molecular O₂ at an interstitial site in a-In-Zn-O (In:Zn atomic ratio 2:1), void-adjacent site where it sits as triplet O₂ in charge state 0, neither O bonded to a metal, EF at the CBM, relative to O₂ gas by r²SCAN (remark: a learned potential made the glass; not checked against measurements, and a related check on crystals missed; without dispersion; one site in one model) -> E_f (q = 0) 1.03 eV, E_f (q = -1) 0.53 eV, E_f (q = -2) 0.41 eV
adsorbed Mo(c-CCHCHCHCHCH)(CO)₃ on Mo(110) by rev-vdW-DF2 (remark: this method missed its lab check) -> formation energy relative to Mo(s), CH₄(g), H₂O(g) and H₂(g) 7.46 eV
CH3N(CH)CCH2 adsorbed on Al/Co-terminated CoAl(110) by optB88-vdW//rev-vdW-DF2 (remark: the same calculation in rev-vdW-DF2 missed its lab check) -> ΔEf (vs. CH₄(g), NH₃(g), H₂(g)) 4.27 eV
Mo(PF₃)₅(ads) on Mo₃Si(110) with Si termination by RPBE//rev-vdW-DF2 (remark: the same calculation in rev-vdW-DF2 missed its lab check; a ligand is bound by another atom than usual) -> formation energy relative to Mo(s), HF(g), PH₃(g) and H₂(g) -5.24 eV